DFT-PBEsol run on α-cristobalite SiO2(101) with OSi(CH3)3 and OH surface densities of 2.4 and 2.4 nm⁻², respectively, band of the umbrella of CH3 bonded to Si (5 modes per cell) at the reacting site after the step O-H* + SiMe3(NMe2) → O-SiMe3* + HNMe2, 1.6 nm² cell (remark: not checked against measurements; one of several forms of this termination; the product may have lower forms) finished: infrared band strength per cell for out-of-plane polarisation = 23 km/mol